DFT results

Task: estimate the r²SCAN on HSE06 geometries result for a vacancy of Si next to interstitial F in diamond cubic Si (Fd-3m) (charge 0, spin 1/2, about Cs symmetry, nucleus: Si with 4 Si at 2.34 to 2.37 Å, 6.06 Å from the atom with the most spin, mean of 2 alike) (remark: the isotropic part lacks core polarization).
Answer: isotropic part of the ²⁹Si hyperfine tensor -15.7 MHz and A_dip(²⁹Si) (A∥ = A_iso + 2A_dip) -2.30 MHz